Within DFT-PBE, the (010) surface of TiNbO4 [Cmmm] (10.2 Å film) is found to have a surface energy of 0.46 J/m².
a (010)-oriented Fe<sub>2</sub>Ni<sub>3</sub>Al<sub>5</sub> surface [C2/m, no. 12] (4.0 Å film) was studied in DFT-PBE (remark: doubtful: it includes the strain energy of another functional's geometry), where its surface energy equals 2.06 J/m².
a (001)-oriented SnSTe surface [F-43m, no. 216] (11.3 Å film) was studied in PET-MAD-S 1.6 (machine-learned potential), where its surface energy equals 0.23 J/m².
Within DFT-PBEsol, a (100)-oriented orthorhombic NiGe surface (10.6 Å film) is found to have a surface energy of 2.03 J/m².
a (11-20)-oriented hexagonal WSi<sub>2</sub> surface [P6<sub>2</sub>22, no. 180] (5.3 Å film) was studied in DFT (LDA) (remark: doubtful: it includes the strain energy of another functional's geometry), where its surface energy equals 2.55 J/m².
a (11-20)-oriented NaBiTe<sub>2</sub> surface [R-3m, no. 166] (4.5 Å film) was studied in AM05 (remark: doubtful: it includes the strain energy of another functional's geometry), where its surface energy equals 0.20 J/m².
a (001)-oriented TiB surface [Pnma, no. 62] (9.1 Å film) was studied in PET-OMat-S (machine-learned potential), where its surface energy equals 2.95 J/m².
Within PET-OMAD-S (machine-learned potential), a (100)-oriented TiWO<sub>5</sub> surface [Pmn2<sub>1</sub>, no. 31] (5.7 Å film) is found to have a surface energy of 0.67 J/m².
Within DFT-PBE, the (101) surface of PdPb2 [I4/mcm] (4.5 Å film) is found to have a surface energy of 0.48 J/m².
The (100) surface of HfO2 [P42/nmc] (8.8 Å film) was studied in SevenNet-l3i5 (machine-learned potential), where its surface energy equals 1.40 J/m².
Within DFT-PBE, a (100)-oriented beta-Sn surface [I4<sub>1</sub>/amd, no. 141] (5.9 Å film) is found to have a surface energy of 0.34 J/m². When Sn (I41/amd) is measured, the mean surface energy is 0.68 J/m² (solid at melting point).
Within DFT-PBE, a (100)-oriented SrPd<sub>2</sub>As<sub>2</sub> surface [I4/mmm, no. 139] (4.4 Å film) is found to have a surface energy of 0.65 J/m².
Within DFT-PBEsol, a (101)-oriented L10 NiCu surface [P4/mmm, no. 123] (12.0 Å film) (remark: doubtful: it includes the strain energy of another functional's geometry) is found to have a surface energy of 1.97 J/m².
a (010)-oriented TiSi surface [Cmmm, no. 65] (6.2 Å film) was studied in DFT (LDA) (remark: doubtful: it includes the strain energy of another functional's geometry), where its surface energy equals 1.46 J/m².
a (100)-oriented rutile TiO<sub>2</sub> surface (6.9 Å film) was studied in DFT-PBE (remark: doubtful: it includes the strain energy of another functional's geometry), where its surface energy equals 0.73 J/m². Experiment gives TiO2 (rutile, P42/mnm) a mean surface energy of 2.2 J/m² (surface enthalpy).
a (100)-oriented InGaTe<sub>5</sub> surface [I-4, no. 82] (11.9 Å film) was studied in RPBE (remark: doubtful: it includes the strain energy of another functional's geometry), where its surface energy equals 0.02 J/m².
Within DFT-PBE, the (001) surface of Ru2Ir [C2/m] (6.2 Å film) is found to have a surface energy of 3.14 J/m².
Within BLYP, a (010)-oriented orthorhombic Mo<sub>2</sub>C surface (9.1 Å film) (remark: doubtful: it includes the strain energy of another functional's geometry) is found to have a surface energy of 2.41 J/m².
Within SevenNet-l3i5 (machine-learned potential), the (11-20) surface of CoAuTl2Al2 [R-3m] (6.3 Å film) is found to have a surface energy of 0.77 J/m².
Within DFT-PBEsol, a (10-10)-oriented PdCrSb<sub>2</sub> surface [P-3m1, no. 164] (3.5 Å film) is found to have a surface energy of 0.86 J/m².
a (100)-oriented GaAl<sub>2</sub>AsSb<sub>2</sub> surface [Imm2, no. 44] (8.5 Å film) was studied in PBE+D3(BJ) (remark: doubtful: it includes the strain energy of another functional's geometry), where its surface energy equals 0.74 J/m².
The (11-20) surface of ilmenite CdSnO3 [R-3] (8.2 Å film) was studied in MACE-MPA-0+D3(BJ) (machine-learned potential), where its surface energy equals 1.36 J/m².
The (11-20) surface of GaAlNAs [P3m1] (5.3 Å film) was studied in DFT-PBEsol, where its surface energy equals 0.47 J/m².
a (001)-oriented TaGe<sub>2</sub> surface [Fddd, no. 70] (11.1 Å film) was studied in PET-MAD-S 1.6 (machine-learned potential), where its surface energy equals 1.65 J/m².
Within TPSS, a (010)-oriented Y<sub>2</sub>HfGeO<sub>7</sub> surface [Cm, no. 8] (4.6 Å film) (remark: doubtful: it includes the strain energy of another functional's geometry) is found to have a surface energy of 1.24 J/m².
a (100)-oriented ordered Hf<sub>0.5</sub>Ti<sub>0.5</sub>O<sub>2</sub> surface [I-4m2, no. 119] (5.8 Å film) was studied in DFT-r2SCAN, where its surface energy equals 0.98 J/m².
Within DFT-PBE, the (010) surface of TiIrSi2 [P21/m] (4.0 Å film) (remark: doubtful: it includes the strain energy of another functional's geometry) is found to have a surface energy of 1.36 J/m².
a (010)-oriented ordered WGe<sub>0.5</sub>Si<sub>1.5</sub> surface [Amm2, no. 38] (4.6 Å film) was studied in DFT-PBEsol, where its surface energy equals 2.29 J/m².
Within DFT-PBEsol, the (110) surface of NaSbO2 [C2/c] (9.2 Å film) is found to have a surface energy of 0.34 J/m².
a (100)-oriented ordered PbSe<sub>0.6</sub>Te<sub>0.4</sub> surface [C2/m, no. 12] (19.4 Å film) was studied in revPBE (remark: doubtful: it includes the strain energy of another functional's geometry), where its surface energy equals 0.31 J/m².
Within DFT-PBEsol, a (110)-oriented rock-salt TiC surface [Fm-3m, no. 225] (19.9 Å film) (remark: doubtful: it includes the strain energy of another functional's geometry) is found to have a surface energy of 3.91 J/m². As measured, TiC (Fm-3m) has a mean surface energy of 1.19 J/m² (polycrystal).
a (11-20)-oriented NiFe surface [R-3m, no. 166] (4.9 Å film) was studied in PET-OMat-S (machine-learned potential), where its surface energy equals 2.33 J/m².